Calculated properties

AgHg<sub>2</sub>InTe<sub>4</sub> in I-42m, Te-site Bi, on 1 of 16 sublattice sites / MACE-MPA-0+D3(BJ) (machine-learned potential) / substitution energy E<sub>sub</sub> 0.9 eV
D022 NbPd<sub>3</sub>, Nb-site Sr, on 1 of 9 sublattice sites / PET-OMat-S (machine-learned potential) / substitution energy E<sub>sub</sub> 0.6 eV
Zr2RuPt3Si4 in P-4m2, Ta substituting for Zr, 1 in 8 / r2SCAN / substitution energy E<sub>sub</sub> 2.0 eV
beta-MgMoO<sub>4</sub> in C2/m, Mg-site Ga (site 1 of 2), on 1 of 8 sublattice sites / r2SCAN / substitution energy E<sub>sub</sub> 4.1 eV
CsCl-type RhIn in Pm-3m, Ta substituting for Rh, 1 in 16 / r2SCAN / substitution energy E<sub>sub</sub> 2.6 eV
Au3In4Bi3 in P3m1, Zn substituting for Au (next to 3 Au and 4 In), 1 in 9 / r2SCAN / substitution energy E<sub>sub</sub> 0.2 eV
YHg<sub>3</sub> in P6<sub>3</sub>/mmc, Hg-site Au, on 1 of 18 sublattice sites / TM (remark: doubtful: it includes the strain energy of another functional's geometry) / substitution energy E<sub>sub</sub> -0.1 eV
Pb<sub>3</sub>O<sub>4</sub> in P4<sub>2</sub>/mbc, Pb-site Lu (3-fold site), on 1 of 12 sublattice sites / PBEsol / substitution energy E<sub>sub</sub> -3.7 eV
monoclinic InTaO<sub>4</sub>, Ta-site Nb, on 1 of 4 sublattice sites / PBEsol / substitution energy E<sub>sub</sub> 0.6 eV
B2 CoAl in Pm-3m, Al-site Pb, on 1 of 16 sublattice sites / PET-MAD-S 1.6 (machine-learned potential) / substitution energy E<sub>sub</sub> 3.9 eV
alpha-quartz GeO2 in P3121, P substituting for Ge, 1 in 9 / HSE06 / substitution energy E<sub>sub</sub> 0.5 eV
Ba<sub>5</sub>Al<sub>5</sub>Sn in P-6m2, Sn-site Bi, on 1 of 4 sublattice sites / OFR2 (remark: doubtful: it includes the strain energy of another functional's geometry) / substitution energy E<sub>sub</sub> -0.8 eV
BaHg2 in Imma, Zn substituting for Hg, 1 in 16 / r2SCAN / substitution energy E<sub>sub</sub> 0.6 eV
SrBi2O4 in C2/m, Y substituting for Sr, 1 in 4 / PET-OMat-S (machine-learned potential) (remark: doubtful: it includes the strain energy of another functional's geometry) / substitution energy E<sub>sub</sub> -2.0 eV
Cu2SO5 in C2/m, N substituting for O (site 3 of 4), 1 in 20 / SevenNet-l3i5 (machine-learned potential) / substitution energy E<sub>sub</sub> 4.0 eV
Cu2HgSnTe4 in I-42m, Sb substituting for Sn, 1 in 4 / r2SCAN (remark: doubtful: it includes the strain energy of another functional's geometry) / substitution energy E<sub>sub</sub> 0.9 eV